{"formula": "TiMoO2(PO4)2", "sg": "P4/n, #85", "xc": "r²SCAN+rVV10", "volume [Å³ per atom]": 11.1}
{"formula": "NiAs-type PtSb", "sg": "P63/mmc, #194", "case": "wavelength: 633, thickness: 10", "xc": "r²SCAN+rVV10", "least plasma energy over polarisations [eV]": 6.52, "reflectance at 633 nm [%]": 70, "plasmonic quality −ε1/ε2 at 633 nm": 0.79, "lightness L*": 86, "redness a*": -1, "yellowness b*": 5}
{"formula": "MgNiGe", "sg": "P4/nmm", "xc": "r²SCAN+rVV10", "calculated band gap [eV]": 0.00}
{"formula": "Be4TeO7", "sg": "F-43m", "xc": "DFT (r2SCAN)", "mean electron mass [electron masses]": 0.35}
{"formula": "Th3Ru", "sg": "C2/m, #12", "xc": "DFT (r2SCAN)", "width of the hyperbolic range of photon energy [eV]": 0.00, "chroma C*": 3, "lightness L*": 86, "redness a*": 1, "yellowness b*": 3, "least plasma energy over polarisations [eV]": 3.18}
{"formula": "NaMg2As2H", "sg": "P3m1", "xc": "DFT (PBE)", "net moment [μB per atom]": 0.00}
{"formula": "Hg2ZnTe2Br2", "sg": "I212121, #24", "case": "temperature: 300", "xc": "Boltzmann equation in PET-MAD, on a structure that the potential relaxed and DFT didn't", "mean lattice thermal conductivity at 300 K by the Boltzmann equation in a learned potential [W/(m K)]": 0.28, "lattice thermal conductivity in its best direction at 300 K by the Boltzmann equation in a learned potential [W/(m K)]": 0.30, "lattice thermal conductivity in its worst direction at 300 K by the Boltzmann equation in a learned potential [W/(m K)]": 0.25, "ratio of the best direction's lattice thermal conductivity to the worst's at 300 K by the Boltzmann equation in a learned potential": 1.18, "mean lattice thermal conductivity with one isotope of each element at 300 K by the Boltzmann equation in a learned potential [W/(m K)]": 0.28, "mean width of the phonons, as a share of their frequency, at 300 K by the Boltzmann equation in a learned potential [%]": 5.1}
{"formula": "PaSc2Zr4Ir3", "sg": "P4/mbm, #127", "xc": "DFT (r2SCAN)", "volume [Å³ per atom]": 21.6}
{"formula": "Pd2CuZn", "sg": "Fm-3m", "xc": "DFT (r2SCAN)", "volume [Å³ per atom]": 13.5}
{"formula": "ThTe2Se", "sg": "Cmcm, #63", "xc": "r²SCAN+rVV10, from the optical spectrum", "plasma energy of the free electrons [eV]": 5.28}
{"formula": "CsCuC4O4", "sg": "Cm, #8", "xc": "DFT (r2SCAN)", "calculated least direct gap [eV]": 3.12}
{"formula": "Ta2Nb", "sg": "I4/mmm", "xc": "DFT (r2SCAN)", "net moment [μB per atom]": 0.00}